DFT results

hybrid DFT (HSE06) gives a (001)-oriented Si surface (C2/m) (12.5-Å-thick slab passivated with hydrogen) an electron affinity of 3.57 eV.
hybrid DFT (HSE06) gives the (110) surface of KAgC2 (P4/mmm) (9.0 Å film) an electron affinity of 2.32 eV.
r²SCAN+D3(BJ) gives a sheet of InGaSe3 (P21/m) (4 layers) an electron affinity of 4.65 eV.
r²SCAN+D3(BJ) predicts that the (010) surface of YTaN2O (Pmc21) (12.2 Å film) has an electron affinity of 2.72 eV.
HSEsol predicts that a (100)-oriented ordered In0.8Ga0.2P0.6As0.4 surface (Imm2) (6.2 Å thick) has an electron affinity of 4.47 eV.
DFT-PBEsol predicts that a (001)-oriented Sc4CSn2 surface (I4/mmm) (7.4 Å thick) has an electron affinity of 3.60 eV.
DFT (r2SCAN) predicts that a (010)-oriented ordered Mg0.5Zn0.5S surface (Pmc21) (13.5 Å thick) has an electron affinity of 3.02 eV.
DFT (LDA) gives a (10-11)-oriented SrAg2Te2 surface (P-3m1) (3.5 Å thick) an electron affinity of 3.36 eV.
OFR2 predicts that the (10-10) surface of Zn6Se5Te (P31m) (12.1 Å film) has an electron affinity of 3.69 eV.
hybrid DFT (HSE06) gives a (100)-oriented Rb2RuCl4Br2 surface (I4/mmm) (10.7 Å thick) an electron affinity of 5.50 eV.
vdW-DF2 predicts that a (010)-oriented SrSnS2 surface (P21/m) (10.4 Å thick) has an electron affinity of 3.58 eV.
HISS predicts that the (11-20) surface of Y2SSeH2 (P-3m1) (5.6 Å film) has an electron affinity of 2.67 eV.